Simulation summary

With HSE06, we obtain for C on Si's site near the interface of SiO2 on 4H-SiC(1-100) (1.3 Å into the 4H-SiC from interface 2, at a site bonded to 3 C + 1 O) (remark: one site in one model; one charge is only metastable; includes a wider rearrangement of the stack; its rebonding leaves an atom further out short of a bond; this method missed its lab check; includes rebonding) an optical charge-transition level from charge +2 to +1, relative to the 4H-SiC VBM of 1.47 eV, a relaxation energy after the vertical transition from charge +2 to +1 of 2.51 eV and a total mass-weighted displacement, +2/+1 of 7.2 amu^½ Å.

With HSE06, we obtain for the C interstitial near the Al<sub>2</sub>O<sub>3</sub>/4H-SiC(0001) interface (1.0 Å into the amorphous Al2O3 from interface 1, the Si face, (0001), of 4H-SiC against Al2O3, bonded to 1 O + 1 Si at charge +2, bonded to 1 Al + 1 H + 1 O + 1 Si at charge -2) (remark: one site in one model; includes a wider rearrangement of the stack; this method missed its lab check) an optical charge-transition level from charge +2 to +1, relative to the 4H-SiC VBM of 2.55 eV, a relaxation energy after the vertical transition from charge +2 to +1 of 1.45 eV, an optical charge-transition level from charge +1 to +2, relative to the 4H-SiC VBM of -0.20 eV, a relaxation energy after the vertical transition from charge +1 to +2 of 1.30 eV and a total mass-weighted displacement, +2/+1 of 3.2 amu^½ Å.